Computed values

Compound	Symmetry	System	Method	Remark	Electron affinity [eV]	experiment
Pt2SSe3	Pm	sheet, 1 layer	rev-vdW-DF2	doubtful	4.8	-
ordered In0.8Al0.2P0.6As0.4	Cm	(0 1 0) slab, 4.2 Å thick film	DFT (PBEsol)	-	3.7	-
gallium sulfide (Ga2S3)	R-3	(11-20) slab, 6.2 Å thick film	HSE06@PBE	doubtful: the cells may differ in a second way, such as a distortion that only some of them made, so their differences needn't come from the stated change	3.9	-
SnBiSbTe4	R3m	sheet, 2 layers	r2SCAN meta-GGA	doubtful	4.2	-
SnO2	P3221	(0001) surface, 12.5 Å film	r2SCAN meta-GGA	-	5.5	SnO2 (P42/mnm): electron affinity 4.8 eV
copper oxide (Cu2O)	Pn-3m	(1 1 1) slab, 7.3 Å thick film	HSE03	-	3.9	Cu2O (Pn-3m): electron affinity 3.1 eV (approximate value)
zinc-blende HfC	F-43m	(110) surface, 14.1 Å film	DFT (PBEsol)	-	3.0	-
BiSb3Te6	Cm	nanosheet, thickness of 2 layers	PBE+D3(BJ)	-	4.3	-
BiSbSeTe2	R3m	nanosheet, 1 monolayer	HSE06@PBE	doubtful	4.0	-
Hf2Se3S	-	sheet	HSE06 hybrid DFT	-	4.9	-
Pb2SSe	R-3m	(11-20) surface, 10.8 Å film	SCAN	-	4.4	-
CdHgSSe	P3m1	(11-20) surface, 6.3 Å film	DFT (PBE)	-	4.1	-
ordered AgIn0.5Ga0.5Se2	I-4	(1 0 0) slab, 12.0 Å thick film	r2SCAN meta-GGA	-	5.1	-
ordered Ge0.5Si0.5O2	Cmmm	(0 1 0) slab, 12.3 Å thick film	PBEsol+D3(BJ)	-	5.5	-
BaYbPBr	R3m	(11-20) slab, 8.9 Å thick film	DFT (PBE)	4f levels left out	2.2	-
TiSSe	R3m	nanosheet, thickness of 2 layers	r2SCAN meta-GGA	doubtful: the smearing may have much effect on the result	5.9	-